Formula & Case & Functional & Remark & Result \\
\hline
CH$_2$CHCH$_2$O(ads) → CHCHCH$_2$O(ads) + H(ads) on the Co(0001) surface & - & RPBE//rev-vdW-DF2 & - & activation barrier relative to the adsorbed reactant 0.68 eV \\
dissociation of adsorbed cyclo[CCHCH(O)CHCH] into cyclo[CCCH(O)CHCH]* and H* on Mo(321) & - & optB88-vdW//rev-vdW-DF2 & the same calculation in rev-vdW-DF2 missed its lab check & activation barrier relative to the adsorbed reactant 0.37 eV \\
decomposition of adsorbed SiH(CH$_3$)$_3$ to adsorbed SiH(CH$_3$)$_2$ and adsorbed CH$_3$ on the Ni(111) surface & - & r²SCAN+rVV10//rev-vdW-DF2 & the same calculation in rev-vdW-DF2 missed its lab check; it probably has a faster way to split & activation barrier relative to the adsorbed reactant 1.19 eV; transition-state energy relative to the gas-phase reactant 0.71 eV \\
the reaction Al(C2H5)2(CH3O)* → Al(C2H5)2* + CH3O* on Al-terminated Al3Ta(110) & - & rev-vdW-DF2 & this method missed its lab check; the top lies below the separated reactants or products & activation barrier relative to the adsorbed reactant 0.43 eV; transition-state energy relative to the gas-phase reactant -1.71 eV \\
bond-scission step acac(ad) → CH$_3$C(O)CHC(CH$_2$)O(ad) + H(ad) on the Ru(0001) facet & acac: acetylacetonate & r²SCAN+rVV10//rev-vdW-DF2 & the same calculation in rev-vdW-DF2 missed its lab check & activation barrier relative to the adsorbed reactant 0.12 eV \\
reaction Ir(hfac)* → Ir* + hfac* on Ir(211) & hfac: hexafluoroacetylacetonate & optB88-vdW//rev-vdW-DF2 & the same calculation in rev-vdW-DF2 missed its lab check; the barrier may be too low, as DFT didn't follow the whole path & activation barrier relative to the adsorbed reactant 0.63 eV \\
Ti(C$_2$H$_5$)Br$_3$* → TiBr$_3$* + C$_2$H$_5$* on Al-terminated γ-TiAl(110) & - & r²SCAN+rVV10//rev-vdW-DF2 & the same calculation in rev-vdW-DF2 missed its lab check; the slab's lower magnetic state isn't used & activation barrier relative to the adsorbed reactant 0.74 eV \\
H$_2$O* → OH* + H* on the Si-terminated tetragonal MoSi$_2$(112) surface & - & r²SCAN+rVV10//rev-vdW-DF2 & the same calculation in rev-vdW-DF2 missed its lab check & activation barrier relative to the adsorbed reactant 0.43 eV; transition-state energy relative to the gas-phase reactant -0.13 eV \\
the reaction RhO2* → RhO* + O* on Rh(211) & - & optB88-vdW//rev-vdW-DF2 & the same calculation in rev-vdW-DF2 missed its lab check & activation barrier relative to the adsorbed reactant 0.29 eV \\
*SiH$_2$ → *SiH + *H on the Co/Si-terminated CoSi(100) facet & - & r²SCAN+rVV10//rev-vdW-DF2 & the same calculation in rev-vdW-DF2 missed its lab check; the slab's lower magnetic state isn't used; the top lies below the separated reactants or products & activation barrier relative to the adsorbed reactant 0.25 eV \\
splitting of surface-bound CH$_3$NH$_2$ into surface-bound CH$_2$NH$_2$ and one hydrogen adatom on the silicon/titanium-terminated (131) face of C54 TiSi$_2$ (a-axis shortest, c-axis longest) & - & RPBE//rev-vdW-DF2 & - & activation barrier relative to the adsorbed reactant 1.19 eV; transition-state energy relative to the gas-phase reactant 0.14 eV \\
the reaction Cu(dmap)2* → Cu(dmap)* + dmap* on Al-terminated θ-CuAl2(001) & dmap: 1-dimethylamino-2-propoxide & rev-vdW-DF2 & this method missed its lab check; the saddle has no imaginary mode on a rigid slab & activation barrier relative to the adsorbed reactant 0.06 eV; transition-state energy relative to the gas-phase reactant -4.53 eV \\